Computed values

compound	case	theory	remark	result
hydroxylated anatase TiO2(001), with 4.7 terminal OH per nm²	surface O atom (bonded to H, and to C of the adsorbate; accepting an H bond from O, donating an H bond to O; 1.3 Å above the adsorbate-free surface's top heavy atom) beside reacted MeCHO (turned into C2H5O2 (with OH from the slab, on Ti)), coverage 0.78 per nm²	r2SCAN+rVV10	the real surface's full reconstruction is left out; other products may be lower	bond length O-H 0.98 Å; bond length O-C (to the adsorbate) 1.42 Å; hydrogen-bond length from H to its acceptor (accepted from O) 1.61 Å; hydrogen-bond length from H to its acceptor (donated to O) 1.88 Å
amorphous InGaZnO4 with 6.9 OH per nm²	surface O atom (bonded to H and Ga, and to Mo of the adsorbate; donating an H bond to O; 1.4 Å below the adsorbate-free surface's top heavy atom) beside the adsorbed product of the step O-MoF5* + H2O → O-MoF4(OH)* + HF (earlier: MoF6 binds at O-H and loses F as HF), coverage 0.86 per nm²	r2SCAN+rVV10	one small patch, and a learned potential made the glass; the surface is metastable, as it has a lower form; the product may have lower forms	bond length O-H 0.97 Å; bond length O-Ga 2.00 Å; bond length O-Mo (to the adsorbate) 2.04 Å; hydrogen-bond length from H to its acceptor (donated to O) 2.27 Å
bare bixbyite In2O3(111)	O atom (bonded to H and C) of intact adsorbed HCOOH, coverage 0.56 per nm²	r2SCAN+rVV10	at best metastable, as a reacted form is lower; a bond of the surface opens	bond length O-H 0.96 Å; bond length O-C 1.41 Å; height above the adsorbate-free surface's top heavy atom 1.9 Å
α-cristobalite SiO2(101) with 2.4 OSiMe3 and 2.4 OH per nm²	O atom (in a molecule with no bond to the surface; bonded to H and C; donating an H bond to O) of intact adsorbed CF3COOH, coverage 0.61 per nm²	r2SCAN+rVV10	one of several forms of this termination; at best metastable, as a reacted form is lower	bond length O-H 1.00 Å; bond length O-C 1.31 Å; hydrogen-bond length from H to its acceptor (donated to O) 1.63 Å; height above the adsorbate-free surface's top heavy atom -0.9 Å
pristine β-Ga2O3(010)	O atom (bonded to H and C; donating an H bond to O) of intact adsorbed acetic acid, coverage 0.73 per nm²	r2SCAN+rVV10	the surface is metastable, as it has a lower form; at best metastable, as a reacted form is lower; a bond of the surface opens	bond length O-H 1.01 Å; bond length O-C 1.35 Å; hydrogen-bond length from H to its acceptor (donated to O) 1.50 Å; height above the adsorbate-free surface's top heavy atom 1.9 Å
bare Si0.5Ge0.5(100), with buckled dimers (p(2×2))	O atom (bonded to H and O, and to Si of the surface) of intact adsorbed H2O2, coverage 0.82 per nm²	r2SCAN+rVV10	one random arrangement of the alloy; at best metastable, as a reacted form is lower	bond length O-H 0.99 Å; bond length O-O 1.47 Å; bond length O-Si (to the surface) 1.92 Å; height above the adsorbate-free surface's top heavy atom 1.0 Å
bare Mo(110)	O atom (bonded to H and C, and to Mo of the surface) of intact adsorbed 2,2,6,6-tetramethyl-3,5-heptanedione (enol), coverage 0.65 per nm²	r2SCAN+rVV10	-	bond length O-H 0.97 Å; bond length O-C 1.48 Å; bond length O-Mo (to the surface) 2.29 Å; height above the adsorbate-free surface's top heavy atom 2.0 Å
adsorbate-free Co(0001)	O atom (bonded to H, and to 3 Co of the surface) of intact adsorbed OH, coverage 1.19 per nm²	r2SCAN+rVV10	-	bond length O-H 0.96 Å; bond length O-Co (to the surface) 1.98 Å; height above the adsorbate-free surface's top heavy atom 1.4 Å